Q: What does SOGGA give for YTaN2O (space group Pmc2_1, orthorhombic) (at a pressure of 10 GPa)?
A: The atomic volume is 11.7 Å³ per atom.

Q: What does DFT-LDA give for FeIrPt6 (space group I4/mmm, tetragonal) (+2% (001) biaxial strain)?
A: The N(E) within ~0.2 eV of EF is 0.949 states/eV per atom, the spin polarization around the Fermi energy is 11.32 %, the largest local spin magnetic moment μ_spin is 2.937 μB, the energy difference ΔE with respect to the unstrained lattice is 12.84 meV atom⁻¹ and the average in-plane normal stress (+ tensile, − compressive) is 6.960 GPa.